First-principles data

B33 CuZr by GGA-PBEsol => mean atomic volume 17 Å³ per atom
CdZnSSe (space group P3m1), at 4 GPa by GGA-PBEsol => orientationally averaged effective hole mass (harmonic average) 0.267 m_e
Fe5Ni2 (space group C2/m), +2.4% biaxial strain in the (001) plane, other dimensions held by GGA-PBE => average DOS within approximately ±0.2 eV of the Fermi level 0.980 states/eV per atom, spin polarisation in the vicinity of the Fermi level -61.31 %, highest spin magnetic moment among all atomic sites 2.721 Bohr magnetons, ⟨σ∥⟩ (tension positive) 9.314 GPa
Hg3Sn (space group C2/m) by GGA-PBEsol => avg. NN distance at the Hg site (12 neighbors) 3.406 Å
HfNbTi2Si4 (space group Pmmm), (100) in-plane biaxial strain of -0.8% by GGA-PBEsol => largest Hf–ligand distance in the first coordination shell 2.889 Å, out-of-plane strain normal to (100) 0.792 %
BiSb3Te6, nanosheet by PBE+D3(BJ) => EA 4.3 eV
CdPb2Te3 (space group P-3m1) by r²SCAN => mean atomic volume 33 Å³ per atom
GaAl2NP2 (space group P3m1) by PET-MAD-S 1.6+D3(BJ) (machine-learned potential) => formation energy -0.6 eV/atom
AlIn2GaO6 (space group R3) by GGA-PBE => lowest optical-branch frequency at the BZ center (negative for an imaginary mode) 132.0 cm⁻¹
Ta5Nb (space group Pmmm) by PET-MAD-S 1.6 (machine-learned potential) => lowest optical-branch frequency at the BZ center (negative for an imaginary mode) -64.87 cm⁻¹
alpha-cristobalite SiO2 (space group P41212), at 6 GPa by GGA-PBE => effective mass of electrons 0.50 m_e [lab value: SiO2 (amorphous): electron mass = 0.5 m_e (film, tunnelling effective mass, thermally grown thin oxide, Fowler-Nordheim tunnelling)]
Ba2LaNi3O7 (space group Pmmm) by r²SCAN+rVV10 => average DOS within approximately ±0.4 eV of the Fermi level 0.327 states/eV per atom, spin polarisation in the vicinity of the Fermi level -44.12 %, highest spin magnetic moment among all atomic sites 1.367 Bohr magnetons
ordered Sn0.5Si0.5O2 (space group C222_1), (001) in-plane biaxial strain of +1% by GGA-PBEsol => effective mass of electrons 0.54 m_e
Nb3V2CN4 (space group R-3m) by PET-OMat-S (machine-learned potential) => Hill-averaged shear modulus GH 94.96 GPa, isotropic Young's modulus in the Voigt–Reuss–Hill (VRH) scheme 255.5 GPa, C11 398.8 GPa, C12 176.6 GPa, C13 235.6 GPa, C33 386.5 GPa
NbAlAs2 (space group P3m1), at 12 GPa by GGA-PBE (remark: doubtful: the k-mesh, or the interpolation on it, may be too coarse) => average DOS within approximately ±0.2 eV of the Fermi level 0.879 states/eV per atom, mean Fermi speed 3.342 10⁵ m/s
TiSi3O8 (space group P3m1) by GGA-PBE => formation energy -2.8 eV/atom